Calculated properties

H-decorated B_Si near the (001) Si–SiO2 interface, in the silicon, 0.6 Å away from interface 1 by r2SCAN meta-GGA (remark: one site in one model; not checked against measurements) => H binding energy for a Fermi level at the top of the Si valence band, measured from interstitial H lying 7.1 Å into the Si (positive means bound) 1.94 eV, BE vs. interstitial H at depth 7.1 Å in Si (EF at Si midgap, positive = bound) 2.32 eV, binding energy Eb vs. H_i located 7.1 Å into the Si (EF at the Si CBM, positive = bound) 1.98 eV